r2SCAN with spin–orbit coupling + Boltzmann transport with a constant mean free path run on indium monotelluride (InTe) (space group Fm-3m, no. 225), geometry optimized at the r²SCAN level (remark: the same calculation in r2SCAN missed its lab check; without dispersion, so weakly bound layers or chains may lie too far apart) finished: normal Hall coefficient at 295 K (low field, negative for n-type conduction) = -3.67 ×10⁻¹⁰ m³/C